Simulation summary

Within r2SCAN+rVV10, W adatom (single) on W(110), top layer W_3Ga in composition (remark: the added element's arrangement is assumed) is found to have an adatom–W bond length (shortest) at the lowest-barrier diffusion transition state of 2.32 angstrom, a zTS − z_top(clean) for the lowest-barrier hop of 1.39 angstrom, a q_Bader at the saddle point of the easiest hop of -0.09 e and an abs(μ_spin) on the adatom (Hirshfeld, easiest-hop saddle) of 0.00 μB.